{"formula": "α-cristobalite SiO2(101) with a single-silanol density of 4.9 nm⁻²", "case": "band of the O-H stretch of hydrogen-bonded OH bonded to Si (one mode per cell) at the reacting site before the step O-HfCl3* + MeNH2 → O-HfCl2(NHMe)* + HCl (earlier: HfCl4 binds at O-H and loses Cl as HCl), 1.6 nm² cell", "xc": "r2SCAN+rVV10", "remark": "such values missed their lab check in r2SCAN+rVV10", "harmonic frequency [cm⁻¹]": 3634, "harmonic vibrational frequency upon H-to-D isotopic substitution [cm⁻¹]": 2647}